Computed values

## α-cristobalite SiO2(101) with 4.9 single silanols per nm², etch step (*O)3SiCl + HF(g) + H2O(g) → (*O)3SiF + HCl(g) + H2O(g) (HF replacing Cl, with H2O as the proton's relay), 1.63 nm² cell
transition-state theory on RPBE//r²SCAN+rVV10 results
remark: r2SCAN+rVV10 missed its lab check on barriers
log10 of the elementary-step rate constant in s⁻¹ from the adsorbed state at T = 250 °C: -2.4
log10 of the elementary-step rate constant in s⁻¹ from the adsorbed state at T = 600 °C: 3.4